Compound & Symmetry & Case & Theory & Remark & Formation energy relative to that of interstitial N next to a vacancy of Al [eV] \\
\hline
AlPt & P2$_1$3, #198 & rearranged defect that replaces one Al with N & r²SCAN & not checked against measurements & -0.37 \\